Calculated properties

- Cd2SO [P-4m2]: PET-OMat-S (machine-learned potential) (remark: doubtful: the cell and its end members may not have kept one structure) ΔE_mix vs. F-43m CdS and F-43m CdO 56.95 meV/atom